Task: estimate the transition-state theory on ωB97M-V//r2SCAN+rVV10 result for the reaction O-H* + MoO2Br2 → O-MoOBr2(OH)* on amorphous SiO2 with 4.1 OH per 100 Å² of surface (1.45 nm² cell, gas at 10 Pa) (remark: r2SCAN+rVV10 missed its lab check on sticking probabilities; one patch of a glass that a learned potential made; the product can fall back, so it assumes a further step that takes 1 s; the slab has a lower form; with estimated vibrations).
Answer: log10(net TOF / s⁻¹) at 150 °C, without competing reactions -12.3, log10(net TOF / s⁻¹) at 250 °C, without competing reactions -12.7, log10(net TOF / s⁻¹) at 350 °C, without competing reactions -13.0 and log10(net TOF / s⁻¹) at 450 °C, without competing reactions -13.1